Task: estimate the rVV10 result for Si₂H₇N₃O₂ (space group P1̄) (remark: without LO-TO splitting).
Answer: ω_max(Γ) 3184 1/cm

Q: What does MACE-MPA-0 (machine-learned potential) give for Ba2CoCuN2 (space group Pmmm)?
A: The volume per atom is 19.3 A^3/atom.